HSE06 (partly with r²SCAN force constants) + T-matrix and Boltzmann transport predicts that Au on C's site in 3C-SiC in F-43m (charge +3, no free-carrier scattering) (remark: the same calculation in r2SCAN missed its lab check on dopants that give free carriers; the defect's scattering is probably a little low; from a small supercell, whose images affect the defect strongly) has a concentration of defects at which the phonon thermal conductivity at 300 K falls by 10% of 2.4e+18 cm⁻³ and a concentration of defects at which the phonon thermal conductivity at 300 K falls by 50% of 3.5e+19 cm⁻³. DFT-r2SCAN predicts that an O atom (bonded to 1 In and 2 Ga; 2.93 Å from the defect) at interstitial H (charge +1; as a hydroxyl; nearest metals In at 2.3 Å, Ga at 2.4 Å, In at 2.5 Å, Ga at 2.6 Å and Ga at 2.9 Å) in amorphous-phase InGaZnO₄ (remark: such values missed their lab check; a learned potential made the glass) has a NQCC C_Q for ¹⁷O of 3.43 MHz and a η (EFG) of 0.64. one-shot HSE06 on r²SCAN+rVV10 orbitals and geometries predicts that an isolated slab with 5 metal-atom layers built from bulk Fm-3m HfO₂ in the (111) orientation (H₂O uptake: 4 per 44 Å² per face) (remark: the same calculation in r2SCAN+rVV10 missed its lab check; the film left that phase as it relaxed, and what it became depends on the search; the bare film was held to its symmetry) has an adsorption energy per H₂O relative to the bare film (negative if favorable) of -1.076 eV. DD-PBE0 on HSE06 geometries predicts that the Oᵢ-C_Si associate in α-quartz silicon dioxide (charge -1, spin 1/2, about C1 symmetry, nucleus: O with 1 C at 1.32 Å and 1 Si at 1.84 Å, part of the defect, 2.17 Å from the atom with the most spin) (remark: this charge is never the stable one) has a ¹⁷O hyperfine coupling (Axx + Ayy + Azz)/3 of -38.7 MHz, an anisotropic part b of the ¹⁷O hyperfine interaction (A∥ = a_iso + 2b) of -23.4 MHz, a CQ(¹⁷O) of -10.5 MHz and a N↑ − N↓ in the atom's Voronoi cell of 0.117 electrons. r²SCAN+rVV10 predicts that the reaction Si2H6(g) + H* → SiH3* + SiH4(g) (exchange with a surface group; the molecule's Si atom gives one of its own H atoms to the leaving group, and takes the surface's) at a surface Si atom that is rebonded to a step on H-covered Si(001)-2×1 with rebonded SB steps (4.73 nm² cell) has a R(Si-Si) in the transition-state geometry, new bond of 3.36 angstrom, a TS bond distance Si-H, shorter of the two bonds formed in the reaction of 1.65 angstrom, a TS bond distance Si-H, longer of the two bonds formed in the reaction of 2.54 angstrom, a TS bond length of the Si–Si bond that is cleaved of 2.45 angstrom, a TS bond length of the shorter of the two Si–H bonds that are cleaved of 1.50 angstrom and a TS bond length of the longer of the two Si–H bonds that are cleaved of 1.70 angstrom. scalar-relativistic r²SCAN predicts that an isolated Ca⁰–V⁰ atom pair (zero of energy at infinitely separated atoms, lowest electronic state obtained) (remark: not checked against measurements) has an E_int at R = 0.2 Å of 8818.8 eV, an E_int at R = 0.25 Å of 5545.6 eV, an E_int at R = 0.3 Å of 3635.0 eV, an E_int at R = 0.35 Å of 2461.3 eV, an E_int at R = 0.4 Å of 1714.7 eV and an E_int at R = 0.45 Å of 1234.4 eV. BEEF-vdW on rescaled rev-vdW-DF2 geometries gives platinum replacing one silicon atom 2.8 Å beneath the C54-phase TiSi₂(131) surface terminated by silicon and titanium (cell edges a₀ < b₀ < c₀) (remark: the same calculation in rev-vdW-DF2 missed its lab check on pure metals) an energy to replace one silicon atom with platinum using the elemental solids as reservoirs of 0.39 eV and a seg. energy (ref. like site at depth 4.6 Å, negative favors this site) of -0.48 eV. PBE0-D3(BJ)//ωB97X-D3(BJ) gives the gas-phase dissociative electron attachment e⁻ + CoCp → Co + Cp⁻ (remark: not checked against measurements) a 0 K thermochemical threshold energy of 1.10 eV.